{"compound": "sulvanite-type Cu3NbTe4", "method": "HSE06 with spin-orbit coupling", "fraction of the CBM spin texture along a single axis (HSE06) [%]": 50, "CB-edge spin splitting Δc from HSE06 [meV]": 0.000, "HSE06+SOC band gap [eV]": 1.46, "HSE06 spin splitting at the valence band maximum [meV]": 0.000, "spin-orbit split-off energy ΔSO (HSE06) [eV]": 0.361, "HSE06 k-linear spin-splitting coefficient at the CBM [eV Å]": 0.19}